First-principles data

Formula, Case, Functional, Remark, Zn 2p core-level binding energy shift relative to the Zn average in the defect-free film [eV]
low-density amorphous InGaZnO4 (4.75 g/cm³), "Zn atom (neighbours O at 1.84, 1.85 and 1.93 Å; nearest metal In at 2.95 Å; 3.83 Å from the defect) at interstitial H (charge +1; as a hydroxyl; nearest metals In at 2.6 Å, In at 2.6 Å, Zn at 3.7 Å, Zn at 3.7 Å and Zn at 3.8 Å)", HSE06 ΔSCF on r2SCAN geometries, "not checked against measurements; a learned potential made the glass; without the cell's charged background, about 0.2 eV higher per unit of positive charge", 0.73